## the reaction RhCl* → Rh* + Cl* on Al/Rh-terminated RhAl(110)
rev-vdW-DF2 results
remark: this method puts whole depositions too far uphill
reaction energy (each species adsorbed separately): -0.08 eV

## clean TiN(100) surface, reaction Ru(tmm)(CO)3 → Ru(tmm)(CO)2* + CO* (Ru(tmm)(CO)3 = tricarbonyl(trimethylenemethane)ruthenium) at a full inhibitor layer of ethanethiol (bound by EtSH → C2H5S* + ½ H2; 5.0 per nm²), supercell area of 1.78 nm²
optB88-vdW//r2SCAN+rVV10 results
remark: not checked against measurements
reaction energy (from the separated reactants to the adsorbed products): 0.92 eV